[PET-MAD-S 1.6 (machine-learned potential)] Pb3SSe2 (space group #164): elastic constant C44 = 38.34 GPa, Poisson's ratio (Hill average) = 0.295, longitudinal speed of sound in a polycrystal = 3.234 km/s, transverse speed of sound in a polycrystal = 1.743 km/s, elastic Debye temperature = 189.4 K
[LDA] simple cubic germanium: elastic constant C44 = 11.16 GPa, Poisson's ratio (Hill average) = 0.353, longitudinal speed of sound in a polycrystal = 4.212 km/s, transverse speed of sound in a polycrystal = 2.007 km/s, elastic Debye temperature = 251.7 K [measured: Ge (Fd-3m): Poisson's ratio 0.28, longitudinal speed of sound 5.41 km/s; Ge (cubic, Fd-3m): transverse speed of sound 3.2 km/s; Ge (phase not stated): Debye temperature 374 K (low temperature limit)]